Calculated properties

r2SCAN+U gives the neodymium iron oxide Nd3FeO6 in Cmc2_1, #36 (at 600 K) a frequency below which heat is carried in 100 nm grains (50%) of 55 cm-1 and a frequency below which heat is carried in 100 nm grains (90%) of 185 cm-1.
r2SCAN+U gives CaFe2Ti2(PO4)6 in R3, #146 a mean on site force constant (Ca) of 86 N/m, a mean on site force constant (Fe) of 282 N/m, a mean on site force constant (Ti) of 369 N/m, a mean on site force constant (P) of 913 N/m and a mean on site force constant (O) of 332 N/m.
r2SCAN+SOC gives n-type conduction in barium strontium molybdenum oxide Ba2SrMoO6 in C2/m, #12 a Seebeck coefficient at 300 K (doping 1e+18 per cm³) of -560 μV/K, a Seebeck coefficient at 300 K (doping 1e+19 per cm³) of -366 μV/K, a Seebeck coefficient at 300 K (doping 1e+20 per cm³) of -194 μV/K and a Seebeck coefficient at 300 K (doping 1e+21 per cm³) of -69 μV/K.
r2SCAN gives La6CrGe2S14 in P1, #1 (at 600 K) a lattice thermal conductivity (a) of 0.88 W/(m K), a lattice thermal conductivity (b) of 0.80 W/(m K) and a lattice thermal conductivity (c) of 0.80 W/(m K).